DFT results

At the r2SCAN+rVV10 level, a lone iridium adatom at an A step on Ir(111) whose edge has silver in every second site (remark: the adatom is metastable, as it's lower once it enters or rearranges the surface; the added element's arrangement is assumed) shows a nearest-neighbor Ir distance at the step foot of 2.51 Å, a qB at the foot of the step of -0.10 e and an absolute value of the Hirshfeld magnetic moment at the step's foot of 0.39 Bohr magnetons.